* Al2 Bi1 Se5 (space group P2_1/c): r2SCAN+rVV10 atomic volume 28.4 Å3/atom